Crystal  Symmetry  Case  Theory  Remark  Electron affinity [eV]
rhombohedral Sn₂ZrSe₆  R-3  2D sheet, 1-layer-thick film  r²SCAN+D3(BJ)  -  5.78
trigonal Ru₂SrO₆  P-31m  (11-20) surface, 5.2 Å slab  HSEsol  -  5.01
RaCa2Sb2  P-3m1  (10-11) surface, 11.9 Å film  SCAN  -  1.97
monoclinic ZnCsBr₃  C2/m  (001) surface, 17.4 Å slab  DFT (PBEsol)  -  2.45
rhombohedral ordered MgSe₀.₅Te₀.₅  R3m  (11-20) surface, 10.9 Å slab  revTPSS  -  3.24
monoclinic HgAg₂GeS₃Te  Cm  (010) surface, 4.0 Å slab  DFT (r2SCAN)  -  3.97
rhombohedral Sn₂CdPb₂S₅  R-3m  (11-20) surface, 4.1 Å slab  hybrid DFT (HSE06)  -  2.99
InScS₃  -  neutral point defect V_S (next to 2 In and 1 Sc) in a sheet, 20-site supercell  HSE12  doubtful  4.60
Bi2S2Se  Immm  (010) surface, 8.3 Å film  hybrid DFT (HSE06)  -  4.39
monoclinic AsP  P2₁/m  2D sheet, 4-layer  r²SCAN+D4  -  4.43
monoclinic ZrHg₃Se₂Br₆  P2₁/c  (001) surface, 20.3 Å slab  r²SCAN+D3(BJ)-ATM  -  4.58
tetragonal hafnium germanate (HfGeO₄)  I4₁/amd  (100) surface, 10.0 Å slab  TASK  -  2.38
Ba5P4  Cmce  (001) surface, 12.5 Å film  mBEEF  -  1.31
rutile lead dioxide  -  (110) surface, 7.1 Å slab  HSEsol  -  7.48
beta-strontium cyanamide  -  (11-20) surface, 3.9 Å slab  hybrid DFT (HSE06)  -  1.55
orthorhombic ordered AlAs₀.₂Sb₀.₈  Imm2  (100) surface, 8.6 Å slab  r²SCAN+rVV10  -  4.15
rhombohedral PbZnF₆  R-3  (10-10) surface, 4.6 Å slab  sX-LDA  -  8.78
monoclinic ordered GeSe₀.₇₅Te₀.₂₅  P2₁/m  2D sheet, 2-layer  HSE12s  -  3.43
monoclinic Ga₂SeTe₂  Cc  (010) surface, 14.0 Å slab  DFT (PBEsol)  -  4.32
orthorhombic Al₃GaInSb₅  Imm2  (010) surface, 8.8 Å slab  hybrid DFT (HSE06)  -  3.86
ThOHCl  R-3m  sheet, 3 layers  HISS  -  3.12
monoclinic ordered In₀.₅Al₀.₅Se  C2/c  (010) surface, 12.1 Å slab  TASK  -  4.85
TiSnS2Se2  Imm2  (110) surface, 10.2 Å film  DFT (PBEsol)  -  5.36
ZrSnS2Se2  C2/m  sheet, 2 layers  HSE06+D3  -  6.03